compound & symmetry & case & theory & volume [Å³ per atom] \\
\hline
Sn3Si5 & P-43m & +2.4% uniaxial strain along [111] & r2SCAN & 26 \\